Q: What does r2SCAN shifted to the HSE06 gap + SOC give for CsTl2Br2Cl (#139)?
A: The onset of direct absorption at 1 per μm is 3.23 eV, the calculated onset above band gap is 0.00 eV, the onset of direct absorption at 10 per μm is 3.66 eV, the direct absorption at 589 nm is 0.00 per μm and the efficiency of an ideal solar cell 0.5 μm thick by direct absorption is 2.7 %.

Q: What does DFT (r2SCAN) give for CaLa2Pd9 (#166)?
A: The plasma frequency is 2.73 eV, the rms Fermi velocity is 3.50 ×10⁵ m/s, the resistivity times mean free path is 25.6 ×10⁻¹⁶ Ω m², the lowest plasma frequency is 1.49 eV, the highest plasma frequency is 3.17 eV and the resistivity times mean free path along best axis is 19.4 ×10⁻¹⁶ Ω m².

Task: estimate the r2SCAN+rVV10 result for Sr2EuAsCl3 (#123).
Answer: magnetic moment 0.00 μB per atom

Q: What does r2SCAN+rVV10 give for K2NaIBr6 (#2)?
A: The electrons per atom (filled shells, K 3p) is 6.0, the band centre from the valence band top (filled shells, K 3p) is -12.35 eV, the electrons per atom (filled shells, I 5p) is 4.2, the electrons per atom (filled shells, Br 4p) is 5.5 and the band centre from the valence band top (filled shells, Br 4p) is -1.43 eV.

Q: What does DFT (r2SCAN) give for Zr3NiPt2Zn3 (#189)?
A: The volume is 16.8 Å³ per atom.

Task: estimate the DFT (r2SCAN) result for Sc3CuIn2 (#123).
Answer: electrons per atom (filled shells, Sc 3d) 1.9, band centre from the Fermi level (filled shells, Sc 3d) -1.75 eV, electrons per atom (filled shells, Cu 3d) 9.7, band centre from the Fermi level (filled shells, Cu 3d) -3.40 eV, electrons per atom (filled shells, In 5s) 1.2 and band centre from the Fermi level (filled shells, In 5s) -6.01 eV

Task: estimate the DFT (r2SCAN) result for CaAg2Si2 (#129).
Answer: volume 19.3 Å³ per atom

Q: What does DFT (r2SCAN) give for CaSnGe2O6 (#15)?
A: The field gradient Vzz (Ca) is -4.93 ×10²¹ V/m², the field gradient's asymmetry (Ca) is 0.01, the quadrupole coupling size (Ca) is 4.87 MHz, the highest NQR line (Ca) is 1.04 MHz, the field gradient Vzz (Sn) is -25.2 ×10²¹ V/m² and the field gradient's asymmetry (Sn) is 0.14.

Task: estimate the r2SCAN+rVV10 result for C12H8N2O6S (#31).
Answer: electron density of states mass 5.1 m_e, effective density of conduction states at 300 K 2.9e+20 per cm³, distance to the next conduction band 0.00 eV, hole mass 16 m_e, hole density of states mass 15 m_e and effective density of valence states at 300 K 1.4e+21 per cm³

Task: estimate the DFT (r2SCAN) result for Ba3Zn4Sn4 (#71).
Answer: elastic constant (C11) 96.0 GPa, elastic constant (C12) 20.3 GPa, elastic constant (C13) 28.1 GPa, elastic constant (C22) 63.0 GPa, elastic constant (C23) 26.2 GPa and elastic constant (C33) 87.2 GPa

Task: estimate the r2SCAN shifted to the HSE06 gap + SOC result for Cs2KScAt6 (#225).
Answer: direct absorption at 589 nm 0.00 per μm and efficiency of an ideal solar cell 0.5 μm thick by direct absorption 9.4 %

Task: estimate the r2SCAN+rVV10 result for the 193Ir Mössbauer spectrum of Th2IrBr2 (#166).
Answer: isomer shift against Ir metal (Ir) 4.02 mm/s